DFT results

Formula; Symmetry; Functional; Remark; Interstitial H migration barrier along the lowest-energy path [eV]
Sc2TiO5 (scandium titanium oxide); Cmc2_1; r2SCAN (on a learned potential's structures, which DFT didn't relax again where its forces were small, with any size correction from that potential's own relaxations); -; 0.379
Ba5Ta4O15; P-3m1; r2SCAN (on a learned potential's structures, which DFT didn't relax again where its forces were small, with any size correction from that potential's own relaxations); -; 0.54
corundum-type Mg4Ta2O9; -; r2SCAN (on a learned potential's structures, which DFT didn't relax again where its forces were small, with any size correction from that potential's own relaxations); -; 0.527
Sm(IO3)3 (samarium(III) iodate); P2_1/c; r2SCAN (on a learned potential's structures, which DFT didn't relax again where its forces were small, with any size correction from that potential's own relaxations); here with no correction for the supercell's size; 0.579
MoSi2O6; C2/c; r2SCAN+U (on a learned potential's structures, which DFT didn't relax again where its forces were small, with any size correction from that potential's own relaxations); here with no correction for the supercell's size; 0.926